Simulation summary

Lu4AlNbO10 [Cc], +4.5% biaxial strain in the (001) plane, other dimensions held / r²SCAN+D3(BJ) / electron effective mass m*: 0.51 mₑ